Calculated properties

HSE06-D3//r2SCAN+rVV10 predicts that HF adsorbed on hydroxylated MgO(111), with 13.1 bridging OH per nm² (molecular adsorption, coverage 1.09 nm⁻²) (remark: not checked against measurements; at best metastable, as a reacted form is lower in r2SCAN+rVV10) has an adsorption energy (negative if bound) of -0.84 eV.
RPBE-D3//r2SCAN+rVV10 predicts that GaEt3 adsorbed on Si0.5Ge0.5(100)-(2×1), with one H on each dimer atom (coverage 0.82 per nm², intact) (remark: not checked against measurements; one random arrangement of the alloy) has an adsorption energy (negative if bound) of -0.57 eV.
RPBE//rev-vdW-DF2 predicts that WOF* on W(110) (remark: the same calculation in rev-vdW-DF2 missed its lab check) has an adsorption energy (negative if bound) of -5.33 eV and a formation energy (against W(s), HF(g), H2O(g) and H2(g)) of -1.89 eV.
optB88-vdW//rev-vdW-DF2 predicts that NO on (010)-oriented NiSi with a mixed Ni/Si terminating layer (crystal axes chosen so that b < a < c) (remark: the same calculation in rev-vdW-DF2 missed its lab check) has an adsorption energy (negative if bound) of -2.64 eV and a formation energy (against NH3(g), H2O(g) and H2(g)) of 1.46 eV.
r2SCAN+rVV10//rev-vdW-DF2 predicts that (CH3)3CNH2* on Ir(111) (remark: the same calculation in rev-vdW-DF2 missed its lab check) has an adsorption energy (negative if bound) of -1.83 eV and a formation energy (against CH4(g), NH3(g) and H2(g)) of 1.10 eV.
RPBE-D3//r2SCAN+rVV10 gives O3 on the (111) face of fluorinated bixbyite Y2O3 with 3.1 bridging F/nm² (molecular adsorption, coverage 0.52 nm⁻²) (remark: not checked against measurements; the gap nearly closes, so it's sensitive to the cell and method) an adsorption energy (negative if bound) of -0.75 eV.
RPBE-D3//r2SCAN+rVV10 predicts that EtOH adsorbed on a free monolayer of WS2 (coverage 0.72 per nm², intact) (remark: not checked against measurements) has an adsorption energy (negative if bound) of -0.30 eV.
RPBE-D3//r2SCAN+rVV10 predicts that WF6 on hydroxylated h-La2O3(0001) (10.0 OH/nm²) (molecular adsorption, coverage 0.83 nm⁻²) (remark: not checked against measurements; partly dissociated, with a bond stretched by over 18%; one of several forms of this termination; the surface is metastable, as it has a lower form; a bond of the surface opens) has an adsorption energy (negative if bound) of -2.76 eV.
vdW-DF2 gives TiF4 adsorbed on the clean Ru(0001) surface (molecular adsorption, coverage 0.99 nm⁻²) (remark: the same calculation in r2SCAN+rVV10 missed its lab check) an adsorption energy (negative if bound) of -0.59 eV.
RPBE-D3//r2SCAN+rVV10 gives (3-aminopropyl)triethoxysilane adsorbed on amorphous Al2O3 with 7.2 OH per nm² (coverage 0.45 per nm², intact) (remark: not checked against measurements; one small patch, and a learned potential made the glass; the surface is metastable, as it has a lower form) an adsorption energy (negative if bound) of -2.20 eV.
r2SCAN+rVV10 gives PhSH adsorbed on Si(100)-(2×1), with one OH and one H on each dimer, and every OH on the same side of the row (coverage 0.85 per nm², intact) (remark: not checked against measurements) an adsorption energy (negative if bound) of -0.64 eV.
RPBE-D3//r2SCAN+rVV10 gives AsH3 adsorbed on bare monoclinic HfO2(-111) (coverage 0.76 per nm², intact) (remark: not checked against measurements) an adsorption energy (negative if bound) of -0.55 eV.
rev-vdW-DF2 predicts that HBr adsorbed on the clean Co(0001) surface (molecular adsorption, coverage 1.19 nm⁻²) (remark: the same calculation in r2SCAN+rVV10 missed its lab check; at best metastable, as a reacted form is lower in r2SCAN+rVV10) has an adsorption energy (negative if bound) of -0.31 eV.
RPBE//rev-vdW-DF2 predicts that BCl3* on Rh(111) (remark: the same calculation in rev-vdW-DF2 missed its lab check) has an adsorption energy (negative if bound) of -0.04 eV and a formation energy (against HCl(g), BH3(g) and H2(g)) of -2.17 eV.
HSE06-D3//r2SCAN+rVV10 gives NH3 adsorbed on GaN(0001), with three F for every four top Ga atoms (coverage 0.95 per nm², intact) (remark: not checked against measurements; the slab has an unscreened polarization field; a bond of the surface opens) an adsorption energy (negative if bound) of -2.65 eV.
rev-vdW-DF2 predicts that HNMe2 adsorbed on TiN(111), with a full layer of O in the places of the next N, and H on one O in three (molecular adsorption, coverage 1.08 nm⁻²) (remark: not checked against measurements; an idealized termination; at best metastable, as a reacted form is lower in r2SCAN+rVV10) has an adsorption energy (negative if bound) of -0.95 eV.
r2SCAN+rVV10 predicts that ClF3/α-quartz SiO2(0001) (bare, Si–O–Si-terminated) (molecular adsorption, coverage 0.70 nm⁻²) (remark: not checked against measurements) has an adsorption energy (negative if bound) of -0.35 eV.
vdW-DF2 gives HfCl4 adsorbed on the clean Al(111) surface (molecular adsorption, coverage 0.91 nm⁻²) (remark: the same calculation in r2SCAN+rVV10 missed its lab check) an adsorption energy (negative if bound) of -0.42 eV.
rev-vdW-DF2 gives NH3 adsorbed on the clean Ti(0001) surface (molecular adsorption, coverage 0.84 nm⁻²) (remark: the same calculation in r2SCAN+rVV10 missed its lab check; the program warned about an electronic state) an adsorption energy (negative if bound) of -1.25 eV.
rev-vdW-DF2 gives Al(CH3CH(CH2)CH3)2(N(CH3)2) adsorbed on Al-terminated γ-TiAl(110) (remark: this method missed its lab check) an adsorption energy (negative if bound) of -1.87 eV and a formation energy (against Al(s), CH4(g), NH3(g) and H2(g)) of 4.86 eV.
rev-vdW-DF2 gives Cu(dmap)2 adsorbed on Al-terminated θ-CuAl2(001) precovered with 5.5 CH3 per nm² (1.83 nm² cell, dmap: 1-dimethylamino-2-propoxide) (remark: this method missed its lab check on clean surfaces; the surface itself rearranges; the layer rearranges into a higher form than its reference, and a lower one may exist) an adsorption energy (negative if bound) of -3.63 eV.
r2SCAN+rVV10 predicts that MeOH adsorbed on bare bixbyite In2O3(111) (molecular adsorption, coverage 0.56 nm⁻²) has an adsorption energy (negative if bound) of -1.12 eV.
r2SCAN+rVV10//rev-vdW-DF2 predicts that AlH2(CH2CHCH2) adsorbed on Al/Co-terminated CoAl(110) (remark: the same calculation in rev-vdW-DF2 missed its lab check; some starts fell apart, so it may be short-lived; the slab's lower magnetic state isn't used) has an adsorption energy (negative if bound) of -4.04 eV and a formation energy (against Al(s), CH4(g) and H2(g)) of 0.47 eV.
RPBE-D3//r2SCAN+rVV10 gives adsorption system of SiCl2 on hydroxylated ZrO2(-111) (monoclinic phase), 4.5 bridging OH nm^-2 (molecular adsorption, coverage 0.75 nm⁻²) (remark: not checked against measurements; a bond of the surface opens) an adsorption energy (negative if bound) of -1.95 eV.
rev-vdW-DF2 predicts that PH3 adsorbed on bare Pd(111) (coverage 0.95 per nm², intact) (remark: the same calculation in r2SCAN+rVV10 missed its lab check) has an adsorption energy (negative if bound) of -1.67 eV.
r2SCAN+rVV10 gives HF adsorbed on bare In0.5Ga0.5As(110) (coverage 0.69 per nm², intact) (remark: this method missed its lab check; the alloy is an ordered stand-in) an adsorption energy (negative if bound) of -0.63 eV.
rev-vdW-DF2 predicts that CH2C(OH)CHCO adsorbed on Ni(111) (remark: this method missed its lab check) has an adsorption energy (negative if bound) of -2.46 eV and a formation energy (against CH4(g), H2O(g) and H2(g)) of 4.57 eV.
RPBE-D3//r2SCAN+rVV10 predicts that HfCl4 adsorbed at the fluorinated (10-10) face of wurtzite ZnO, 11.9 F per square nanometre (molecular adsorption, coverage 0.75 nm⁻²) (remark: not checked against measurements; the surface is metastable, as it has a lower form; at best metastable, as a reacted form is lower in r2SCAN+rVV10; a bond of the surface opens) has an adsorption energy (negative if bound) of -0.88 eV.
vdW-DF2 predicts that Si2Cl6 adsorbate on a clean NiAl(110) substrate (molecular adsorption, coverage 1.08 nm⁻²) (remark: the same calculation in r2SCAN+rVV10 missed its lab check; at best metastable, as a reacted form is lower in r2SCAN+rVV10) has an adsorption energy (negative if bound) of -0.44 eV.
rev-vdW-DF2 predicts that CoCp2 adsorbed on Co/Si-terminated CoSi(100) (remark: this method missed its lab check) has an adsorption energy (negative if bound) of -1.42 eV and a formation energy (against Co(s), CH4(g) and H2(g)) of 10.97 eV.
optB88-vdW//rev-vdW-DF2 gives N2 adsorbed on Si-terminated MnP-type RhSi(011) (axes b < a < c) (remark: the same calculation in rev-vdW-DF2 missed its lab check) an adsorption energy (negative if bound) of -0.15 eV and a formation energy (against NH3(g) and H2(g)) of 1.40 eV.
vdW-DF2 predicts that AlH3(NMe3) adsorbed on bare Cu(111) (coverage 1.14 per nm², intact) (remark: the same calculation in r2SCAN+rVV10 missed its lab check; at best metastable, as a reacted form is lower in r2SCAN+rVV10) has an adsorption energy (negative if bound) of -0.71 eV.